crystal; space group; functional; remark; heat of formation [eV atom⁻¹]
Rh2ZnB (rhodium zinc boride); Cmcm, orthorhombic; DFT (PBEsol); -; -0.45
MnPt3O8 (manganese platinum oxide); R-3m, rhombohedral; r2SCAN+rVV10; not the ground state; -0.92
orthorhombic UB2C; -; r2SCAN meta-GGA; -; -0.45
InAl4N5; I-4; PET-OMat-S (machine-learned potential); -; -1.13
SrHfP2 (strontium hafnium phosphide); R3m, rhombohedral; SCAN+rVV10; doubtful: it includes the strain energy of another functional's geometry; -1.28
Cu4Hg2Ge2Te7S; P1, triclinic; DFT (PBEsol); -; -0.08
Ta-W-Ir compound Ta4W3Ir; Pmmm, orthorhombic; PET-MAD-S 1.6 (machine-learned potential); -; -0.23
pyrite-type PdN2; Pa-3; WC; doubtful: it includes the strain energy of another functional's geometry; 0.39
LaYSn2Sb2O12; P31m, trigonal; r2SCAN meta-GGA; -; -2.37
Zr-Pt-Pd-Zn compound Zr3Pt2PdZn3; P-62m, hexagonal; MACE-MPA-0 (machine-learned potential); -; -0.77
HfMoN2 (hafnium molybdenum nitride); P-6m2, hexagonal; optB88-vdW; doubtful: it includes the strain energy of another functional's geometry; -1.28
Zr-Ti-Au compound Zr2TiAu; P4/mmm, tetragonal; BEEF-vdW; doubtful: it includes the strain energy of another functional's geometry; -0.26
Ni-Au-Zn compound Ni3AuZn2; P4/mmm, tetragonal; PET-OMat-S (machine-learned potential); -; -0.15
Ir12CoRu2; I4/m; PET-OMat-S (machine-learned potential); -; -0.01
Al2S2Te; C2/m; vdW-DF-cx; doubtful: it includes the strain energy of another functional's geometry; -0.87
LaPrAg2O5 (lanthanum praseodymium silver oxide); Cm, monoclinic; mBEEF; doubtful: it includes the strain energy of another functional's geometry; -2.14
Hf-Co-Pd compound Hf5Co4Pd; P4/mmm, tetragonal; r2SCAN+rVV10; doubtful: it includes the strain energy of another functional's geometry; -0.45
MgAg2SiTe4; I-42m; optB88-vdW; -; -0.17
Cs5HF4; I4/m, tetragonal; DFT (PBEsol); -; -2.17
Sr2GeNAs; P21/m, monoclinic; PET-MAD-S 1.6 (machine-learned potential); -; -0.90
Y2CS; P63/mmc, hexagonal; HSE06 hybrid DFT; -; -1.48
PtPdSi (platinum palladium silicide); Amm2, orthorhombic; r2SCAN meta-GGA; -; -0.67
BaCaCdPBi; Cmc21; DFT (PBEsol); -; -0.85
CeRh2B2C; I4/mmm, tetragonal; BEEF-vdW; doubtful: it includes the strain energy of another functional's geometry; -0.63